Calculated properties

Formula, Space group, System, Functional, Remark, Result
bare molybdenum(110), -, "tetrakis(dimethylamido)hafnium adsorbed on a full inhibitor layer of ethanol (bound by EtOH → C2H5O* + ½ H2; 5.9 per nm²), 1.54 nm² supercell", r2SCAN+rVV10, not checked against measurements, "molecular adsorption energy, E(surface + molecule) − E(surface) − E(molecule) -0.63 eV"
InGaZnO4, P2/m, "N on O's site next to a vacancy of Ga, with its cations ordered, in its lowest form at each charge", DD-r2SCAN, the pair may not be bound; the supercell may bias an open shell's anisotropy; not checked against measurements, "lowest eigenvalue of the elastic dipole tensor in charge state -3, with the Fermi level at the VBM (positive for lattice expansion) 3.5 eV; median eigenvalue of Pij for q = -3 and EF = Ev (positive = lattice expansion) 13.0 eV; maximum eigenvalue of the elastic dipole tensor Pij for q = -3 and EF = E_VBM (positive = expansive) 20.7 eV"
fluorite CaF₂, -, "vacant fluorine site, ground-state structure at each charge state q", r2SCAN, the supercell may bias an open shell's anisotropy; not checked against measurements, "strain derivative of the formation energy in charge state 0 under tensile biaxial strain in the (001) plane -9 meV/%; ∂E_form/∂ε for [110] uniaxial loading with free lateral relaxation, tensile strain positive, charge 0 -2 meV/%"
"Si(100)-(2×1), with one F on each dimer atom", -, "etch step (*Si)2(*SiF)Si• + CH3Cl(g) → (*Si)2(*SiF)SiCl + CH3(g) (the dangling bond taking Cl from CH3Cl), 1.18 nm² cell", HSE06-D3(BJ)//r2SCAN+rVV10, "its k-points omit Γ, so the gap may be too wide", "calculated E_gap (thin slab, incl. surface states, before reaction) 1.44 eV; vacuum-aligned HOMO level of the starting slab -6.73 eV; LUMO level of the slab before the etch step (E_vac = 0) -5.29 eV; calculated E_gap (thin slab, incl. surface states, TS) 1.01 eV; calculated band gap Eg of the thin slab after reaction (surface states included, any gas-phase product removed) 1.89 eV; E_HOMO of the reacted slab (E_vac = 0, any gas product removed) -7.04 eV"
SiC, P6₃mc, "vanadium occupying the silicon site at a single Shockley fault with (3,1) stacking on the (0001) plane, 4H polytype, Zhdanov symbol read towards the Si-terminated face, charge state q = +1", PBEsol on rescaled r2SCAN geometries (VASP), not checked against measurements; uncertain by about 0.005 eV from the potential step across the fault, energy change on moving the guest from a bulk cubic site on its lower-energy side of the polar fault to the site nearest the fault plane (negative if bound) 0.021 eV; energy change on moving the guest from a bulk cubic site on its lower-energy side of the polar fault to the lowest-energy site near the fault (negative if bound) 0.004 eV
monoclinic HfO₂(1̄11) hydroxylated to 2.3 OH/nm² at terminal sites and 2.3 OH/nm² at bridging sites, -, "reaction Hf(NMe2)4 → Hf(NMe2)3* + NMe2* (with further changes of bonds; Hf(NMe2)4 = tetrakis(dimethylamido)hafnium), 1.31 nm² supercell", HSE06-D3(BJ)//r2SCAN+rVV10, not checked against measurements; other bonds change too, "energy change from isolated reactants to adsorbed products, surface annealed -4.58 eV"
amorphous In-Ga-Zn oxide (In:Ga:Zn = 2:1:1), -, "In atom (bonded to 6 O; 3.92 Å from the defect) at an O vacancy holding one H (charge -1; as H on metal; the missing O was bonded to 3 In and 1 Zn; nearest metals In at 2.0 Å, In at 2.1 Å, Zn at 2.3 Å, In at 2.5 Å and Zn at 3.3 Å)", LAK on r2SCAN geometries, "such values missed their lab check, which had only other elements; a learned potential made the glass; it may ionize in a larger cell; metals trap two of the electrons, and in HSE06 such forms are almost never as stable as charge +1; includes a lasting rearrangement of the glass", ¹¹⁵In nuclear quadrupole coupling constant (C_Q) -258 MHz
amorphous In-Ga-Zn oxide (In:Ga:Zn = 5:1:3), -, "O atom (bonded to 4 In; to 3 In without the defect; 3.73 Å from the defect) at an O vacancy holding one H (charge -1; as H on metal; the missing O was bonded to 3 In and 1 Zn; nearest metals In at 1.9 Å, Zn at 2.3 Å, In at 2.3 Å, In at 2.5 Å and In at 3.7 Å)", r2SCAN, "not checked against measurements; a learned potential made the glass; it may ionize in a larger cell; metals trap two of the electrons, and in HSE06 such forms are almost never as stable as charge +1; without the cell's charged background, about 0.2 eV higher per unit of positive charge; with the core hole its sign may differ", initial-state O 1s core-level binding energy shift relative to the O average in the defect-free film -0.39 eV; initial-state ΔBE(O 1s) vs. the same atom without the defect 0.46 eV
gas-phase reaction e + Al(SH)₃ → SH⁺ + Al(SH)₂ + 2e, -, -, ωB97M-V//ωB97X-D3(BJ), not checked against measurements, minimum energy thermochemically required for the reaction at 0 K 14.41 eV
CH₄* → CH₃* + H* step on an Rh(111) surface pre-dosed with 7.9 CH₃ per nm², -, surface cell area 1.01 nm², harmonic transition-state theory on RPBE//rev-vdW-DF2, "the barrier may be too high, as the path starts above the reactants' lowest state; the layer rearranges into a higher form than its reference, and a lower one may exist; the search may have missed a lower arrangement of the layer", "log10 k_fwd (s⁻¹) at 200 °C -12.7; log10 k_fwd (s⁻¹) at 300 °C -8.8; log10 k_fwd (s⁻¹) at 400 °C -6.1; log10 of the reactive sticking probability at 300 °C, assuming no blocking by the layer -21.9"
gas-phase RuOF₄ + SiH₃ abstraction product complex before separation into RuOF₃ and SiH₃F, -, S = 1/2, ωB97X-D3(BJ), -, length of the Ru–F bond that is cleaved in the reaction 2.25 Å; Mayer bond order for the ruthenium–fluorine bond that undergoes cleavage in the reaction 0.20; Si–F distance (bond formed in the reaction) 1.66 Å; Mayer bond order for the silicon–fluorine bond established in the course of the reaction 0.83
3-atom Ag cluster on the bare InP(110) surface, -, without surface reaction, PBEsol, the same calculation in r2SCAN+rVV10 missed its lab check, energy of the heaped or upright form less the flat-lying form 1.49 eV
argutite (GeO₂), -, "oxygen divacancy (Va_O–Va_O), ground-state structure at each charge state q", HSE06, the supercell may bias an open shell's anisotropy; a charge isn't stable at this strain; not checked against measurements, "change in charged-state formation energy at EF = VBM, q = +1, hydrostatic ΔV/V = -1.5% 118 meV; formation energy at -2% (001) biaxial strain relative to the unstrained crystal, charge state +1, Fermi level at the valence band maximum 385 meV; ΔE^f (q = +1, EF = Ev, σ ∥ [100], ε = -1%) 55 meV"
W(110) with 3.5 Cl per nm² on its terrace, -, "etch step *WOCl3 + *Cl → WOCl4(g) (the W is an adatom, and takes Cl from the terrace), 1.13 nm² cell", r2SCAN+rVV10, not checked against measurements; the products lie above the transition state; the saddle covers only part of the step; the saddle may be that of another motion, "ΔE‡ relative to the initial state 0.86 eV; effective barrier including desorption, defined as the largest rise from any state to a later state 6.12 eV"
gas-phase bond cleavage in InCl₂I⁻ yielding InCl₂ + I⁻, -, -, ωB97M-V//ωB97X-D3(BJ), not checked against measurements, dissociation energy D_0 2.06 eV
thermal ALD of NiSi₂ on Si-terminated NiSi₂(111) using Ni(Me-amd)2 followed by SiH₂I₂, -, "doses: 10 Pa for 2 s then 100 Pa for 10 s, with 5 s purges, Me-amd: N,N'-dimethylacetamidinate", a mean-field microkinetic model on RPBE//rev-vdW-DF2 (worse than guessing on published processes), "this model missed its lab check; growth from the precursor alone may be false; the precursor already loosens a ligand as it lands; the model has no sink for the precursor's carbon, so any that stays limits growth; saturation is unsure, as dense layers rebuild the surface; no growth of NiSi2, with solid C favoured; that may be false, as this functional puts deposition too far uphill; not yet steady", net Ni GPC at 200 °C 0.0097 atoms/nm²; net Si GPC at 200 °C 0.0079 atoms/nm²; net Ni GPC at 300 °C 0.00 atoms/nm²; net Si GPC at 300 °C 0.00 atoms/nm²
"methylated amorphous SiO₂ as a model for SiOCH, with 2.8 Si–CH₃ nm⁻² and 1.4 OH nm⁻²", -, "MoCl5 adsorbed, A = 1.45 nm², P = 10 Pa", transition-state theory on optB88-vdW//r2SCAN+rVV10, not checked against measurements; one patch of a glass that a learned potential made; the slab may have a lower form, "log10 θ_mol,eq (fractional, non-reactive) at 250 °C -6.1"
Ge(OH)₂⁻ + OH channel of dissociative attachment to Ge(OH)₃ in the gas phase, -, -, B2GP-PLYP-D3(BJ)//ωB97X-D3(BJ), not checked against measurements, minimum energy thermochemically required for the reaction at 0 K 2.03 eV
CHCHC(C(C)(CH))CHCHC adsorbed on Ru(10-11), -, -, rev-vdW-DF2, this method missed its lab check, E_form using CH₄ gas and H₂ gas as references 7.62 eV
Cu(CH3CH(CH2)CH3) adsorbed on Al-terminated θ-CuAl2(001), -, -, rev-vdW-DF2, -, "net Bader charge of the adsorbate -0.80 e; work-function difference between the surface with and without the adsorbate, one adsorbate per 1.46 nm² 0.12 eV; highest-frequency harmonic mode of the adsorbate 2997 cm^-1"
"pyridine adsorbed on a free monolayer of MoS2, with one top S in 16 missing", -, 0.72 intact molecules per nm², r2SCAN+rVV10, not checked against measurements, Ead (negative values indicate attraction to the surface) -0.47 eV
[Ru(H₂O)₆]³⁺(aq) + NH₃(aq) ⇌ [Ru(NH₃)(H₂O)₅]³⁺(aq) + H₂O, -, -, ωB97M-V/SMD//B3LYP-D4 with 12 explicit outer waters, this method missed its lab check; the method's mean absolute error on like measurements is 1.8 log units, lg K for complex formation at 25 °C 10.5; standard Gibbs free energy change for the reaction at 25 °C -59.9 kJ/mol
"loss of one H atom from adsorbed HCOOH to the Ir(211) surface, leaving COOH* and H*", -, -, harmonic transition-state theory on rev-vdW-DF2, this method missed its lab check on barriers; the saddle is mainly another motion than the bond's breaking, "log10 k_fwd (s⁻¹) at 200 °C 11.7; log10 k_fwd (s⁻¹) at 300 °C 11.8; log10 k_fwd (s⁻¹) at 400 °C 11.9; log10(k_rev/s⁻¹) at 300 °C, per site at unit coverages 2.6; log10 of the probability of reaction per surface impingement from the gas at 300 °C 0.0"
single gas-phase pair of neutral Cd atoms, -, "lowest electronic state found, head-on collision, vs. center-of-mass energy", scalar-relativistic Hartree-Fock, not checked against measurements, minimum approach distance at an energy of 1000 eV 0.715 Å; minimum approach distance at an energy of 3000 eV 0.516 Å